DFT results

| Formula | Space group | Method | Result |
|---|---|---|---|
| tetragonal Nb₅ZnB₂ | I4/mcm, No. 140 | r2SCAN meta-GGA | reflectance at a wavelength of 450 nm 53 %; reflectance at a wavelength of 550 nm 52 %; reflectance at a wavelength of 633 nm 55 %; reflectance at a wavelength of 650 nm 56 % |
| RbVO(PO4) | P212121 | r2SCAN+U | spontaneous magnetization 0.093 T |
| tetragonal Sr₂CaCu₂ | P4/mbm, No. 127 | r2SCAN meta-GGA | incompressibility 28 GPa |
| Sc5TiPt6 | Immm | r2SCAN meta-GGA | C_abs/V of a small sphere in water (400–700 nm) 27 μm²/μm³; C_abs/V of a small sphere in water (700–1350 nm) 5.9 μm²/μm³ |